Simulation summary

[r²SCAN] Cu substituting for Ga near the a-Al2O3/a-InGa3Zn2O8 interface, 0.4 Å into the amorphous InGa3Zn2O8 from interface 1, at a site bonded to 4 O, Fermi level at the VBM of amorphous InGa3Zn2O8, against fcc Cu and α-Ga (remark: one site in one model; includes a wider rearrangement of the stack; not checked against measurements): ΔEf, charge state +1 = 5.16 eV